HSE06-D3(BJ)//r2SCAN+rVV10 with a ωB97M-V cluster correction predicts that the etch step (*Ge)(*GeF)(*Si)SiF + F(g) → (*Ge)(*Si)SiF2 + *GeF• (F• breaking the Si-Ge dimer bond, from the Si side) on Si₀.₅Ge₀.₅(100)-(2×1) with its dimer atoms each bearing one F (initial Si site coordination: 1 F at 1.59 Å + 1 Si at 2.36 Å + 2 Ge at 2.39/2.47 Å, A_cell = 1.22 nm²) (remark: not checked against measurements; one random arrangement of the alloy) has a reaction energy ΔE_r from the isolated reactants to the product of -4.50 eV.

optB88-vdW//r2SCAN+rVV10 gives the reaction [C6H5S]* + HfCl4 → Cl* + [C6H5S]HfCl3 at a full inhibitor layer of benzenethiol (bound by PhSH + OH* → C6H5S* + H2O; 4.2 per nm²) on amorphous HfO2 with 6.7 OH per nm² (1.19 nm² cell) (remark: not checked against measurements; in the adsorbed product the ligand only bridges to the surface; one patch of a glass that a learned potential made; other bonds change too) an E(adsorbed products) − E(separated reactants) of -0.77 eV.